DFT results

Sr-Ni-Cu compound SrNi4Cu [No. 187] by r2SCAN -> largest atomic moment 0.58 μB, magnetisation 0.24 T, size of the spin polarisation at Fermi level 64 %, lead of parallel spins over the best other order 29 meV per magnetic atom